DFT results

## ordered Ge0.2Si0.8C [I-4, #82]
GFN1-xTB (tight binding) results
hole effective mass (harmonic mean over directions): 0.701 mₑ

## PbSrTi2O6 [Amm2, #38]
DFT-r2SCAN results
remark: doubtful
hole effective mass (harmonic mean over directions): 0.992 mₑ

## PbZn2SeTe2 [Imm2, #44]
PW91 results
remark: doubtful
hole effective mass (harmonic mean over directions): 0.370 mₑ

## La2ZrN2S2 [P-6m2, #187]
DFT-PBE results
hole effective mass (harmonic mean over directions): 0.268 mₑ

## ordered Cd0.5Hg0.5BeTe2 [P3m1, #156]
optB88-vdW results
hole effective mass (harmonic mean over directions): 0.218 mₑ

## Hf3ZrO8 [P-4m2]
WC results
remark: doubtful
hole effective mass (harmonic mean over directions): 1.238 mₑ

## Mg3PSb [Pmm2]
DFT-PBEsol results
remark: doubtful: the gap is so narrow that the bands may be inverted
hole effective mass (harmonic mean over directions): 0.381 mₑ

## Cu2O [Pn-3m, #224], (110) biaxial strain, ε = +1.2%
DFT-PBEsol results
hole effective mass (harmonic mean over directions): 0.342 mₑ
elastic strain energy: 0.373 meV/atom
⟨σ_∥⟩ (tension positive): 0.376 GPa
lab value: unstrained Cu2O (Pn-3m): hole mass 0.56 m_e

## ordered AlSe0.75S0.25 [P3m1, #156]
PBE+D3(BJ) results
hole effective mass (harmonic mean over directions): 0.462 mₑ
G_H: 19.07 GPa
E_Hill: 47.58 GPa
elastic stiffness c11: 97.01 GPa
elastic stiffness c12: 26.31 GPa

## ordered Ga0.75Al0.25As [Pm, #6]
DFT (LDA) results
hole effective mass (harmonic mean over directions): 0.133 mₑ

## ordered LiTa0.5Nb0.5O3 [P4/mmm, #123]
DFT-PBE results
remark: doubtful
hole effective mass (harmonic mean over directions): 1.832 mₑ

## ScNbO4 [P-4m2, #115], cell parameters taken from YNbO4
rSCAN results
remark: doubtful
hole effective mass (harmonic mean over directions): 1.692 mₑ

## Sr3HfTi2O9 [P4/mmm, #123], external pressure of 2.5 GPa
vdW-DF results
hole effective mass (harmonic mean over directions): 1.287 mₑ

## ordered Ga0.75In0.25N [P3m1, #156]
DFT-PBEsol results
hole effective mass (harmonic mean over directions): 0.379 mₑ

## Ba2Ca3As2O2 [I4/mmm]
DFT-PBE results
hole effective mass (harmonic mean over directions): 0.856 mₑ

## KH2PO3S [Cm, #8], (010) biaxial strain, ε = +1%
optB88-vdW results
remark: doubtful
hole effective mass (harmonic mean over directions): 7.045 mₑ

## ordered ZrSn0.5Ge0.5O4 [Cmm2, #35]
DFT-PBEsol results
hole effective mass (harmonic mean over directions): 1.854 mₑ

## Y3CF5 [P-62m]
rSCAN results
remark: doubtful
hole effective mass (harmonic mean over directions): 0.611 mₑ

## W3MoS7Te, sheet, -2.4% biaxial strain in its plane
DFT-r2SCAN results
remark: doubtful
hole effective mass (harmonic mean over directions): 8.470 mₑ

## Mo2S3Se [P21/m]
GFN1-xTB (tight binding) results
remark: doubtful: it relaxed to a cell whose proportions differ from the given one's by over 8%
hole effective mass (harmonic mean over directions): 1.085 mₑ

## PbSnO2 [P4mm, #99], under uniaxial strain of +0.5% in the [110] direction
DFT (LDA) results
remark: doubtful
hole effective mass (harmonic mean over directions): 2.821 mₑ

## Ge5SiN8 [R-3m], -1.2% uniaxial strain along [1-100]
DFT-PBEsol results
remark: doubtful
hole effective mass (harmonic mean over directions): 0.760 mₑ

## Li3AgC2O6 [C2/m, #12], external pressure of 12 GPa
DFT-PBEsol results
remark: doubtful
hole effective mass (harmonic mean over directions): 1.409 mₑ

## SnSi5C6 [P3m1, #156]
GFN1-xTB (tight binding) results
hole effective mass (harmonic mean over directions): 1.193 mₑ
G_H: 123.8 GPa
E_Hill: 308.1 GPa
elastic stiffness c11: 396.1 GPa
elastic stiffness c12: 127.3 GPa

## TiRuTe [F-43m, #216], (111) biaxial strain, ε = +3%
rSCAN results
hole effective mass (harmonic mean over directions): 0.517 mₑ
elastic strain energy: 23.77 meV/atom
⟨σ_∥⟩ (tension positive): 6.395 GPa

## ordered Ge0.75Si0.25O2 [Immm, #71], under uniaxial strain of -2.4% in the [100] direction
DFT-PBE results
hole effective mass (harmonic mean over directions): 1.375 mₑ
elastic strain energy: 7.676 meV/atom
σ_uniaxial (tensile > 0): -11.17 GPa

## LaLuTa2O8 [C2, #5]
DFT-PBEsol results
hole effective mass (harmonic mean over directions): 2.023 mₑ

## KI [Fm-3m, #225]
RPBE results
hole effective mass (harmonic mean over directions): 1.341 mₑ

## Pb2SnCd2Se5 [R3m, #160]
PW91 results
hole effective mass (harmonic mean over directions): 0.408 mₑ

## wurtzite BP [P63mc, #186], (0001) biaxial strain, ε = +0.5%
DFT (LDA) results
hole effective mass (harmonic mean over directions): 0.374 mₑ
elastic strain energy: 0.845 meV/atom
⟨σ_∥⟩ (tension positive): 2.377 GPa

## GaAlAs2 [P3m1], +3.6% biaxial strain in the (0001) plane, other dimensions held
DFT-PBEsol results
hole effective mass (harmonic mean over directions): 0.102 mₑ

## delafossite CuTaN2 [R-3m], -1.6% biaxial strain in the (10-10) plane
DFT-PBE results
hole effective mass (harmonic mean over directions): 0.321 mₑ
elastic strain energy: 10.67 meV/atom
⟨σ_∥⟩ (tension positive): -8.072 GPa